First-principles data

| crystal | space group | case | functional | volume [Å³/atom] |
|---|---|---|---|---|
| Ta5W2 | C2/m | -1% biaxial strain in the (001) plane | EAM (force field) | 17.1 |